{"formula": "amorphous SiO2 with 4.1 OH per nm²", "case": "reaction ethanedithiol → C2H5S2* + H* (by S-H scission, opening one of the surface's Si-O bonds; ethanedithiol = 1,2-ethanedithiol), 1.45 nm² cell, gas at 10 Pa", "xc": "transition-state theory on optB88-vdW//r2SCAN+rVV10", "remark": "r2SCAN+rVV10 missed its lab check on sticking probabilities; one patch of a glass that a learned potential made; the product can fall back, so it assumes a further step that takes 1 s; the slab has a lower form", "log10 of the site-normalised net rate (s⁻¹) at 150 °C, parallel reactions not considered": -9.0, "log10 of the site-normalised net rate (s⁻¹) at 250 °C, parallel reactions not considered": -9.8, "log10 of the site-normalised net rate (s⁻¹) at 350 °C, parallel reactions not considered": -10.4, "log10 of the site-normalised net rate (s⁻¹) at 450 °C, parallel reactions not considered": -10.8}
{"formula": "NH2/NH-terminated amorphous Si3N4 (4.3 NH2/nm², 4.3 NH/nm²)", "case": "reaction N-H* + HfCp(NMe2)3 → N-Hf(C5H5)(NMe2)2* + HNMe2 (HfCp(NMe2)3 = (cyclopentadienyl)tris(dimethylamido)hafnium) at a full inhibitor layer of 1,2,4-triazole (bound by triazole + NH2* → C2H2N3* + NH3; 3.4 per nm²), 1.16 nm² surface unit cell, gas-phase pressure of 10 Pa", "xc": "transition-state theory on ωB97M-V//r2SCAN+rVV10", "remark": "not checked against measurements; an unconfirmed saddle; its edge-sharing tetrahedra may be unusually reactive; one patch of a glass that a learned potential made; the separated products may be too high; the slab has a lower form; with estimated vibrations", "log10 of the site-normalised net rate (s⁻¹) at 150 °C, parallel reactions not considered": -0.1, "log10 of the site-normalised net rate (s⁻¹) at 250 °C, parallel reactions not considered": -0.8, "log10 of the site-normalised net rate (s⁻¹) at 350 °C, parallel reactions not considered": -1.3}